Simulation summary

* PbCl3 (Pmmn): r2SCAN+rVV10 plasma frequency 3.74 eV, rms Fermi velocity 11.2 ×10⁵ m/s, resistivity times mean free path 39.3 ×10⁻¹⁶ Ω m², lowest plasma frequency 0.03 eV, highest plasma frequency 6.48 eV, resistivity times mean free path along best axis 13.1 ×10⁻¹⁶ Ω m²
* BaTa5O8 (P4/m): r²SCAN plasma frequency 2.42 eV, rms Fermi velocity 4.77 ×10⁵ m/s, resistivity times mean free path 41.6 ×10⁻¹⁶ Ω m², lowest plasma frequency 2.12 eV, highest plasma frequency 2.94 eV, resistivity times mean free path along best axis 33.7 ×10⁻¹⁶ Ω m²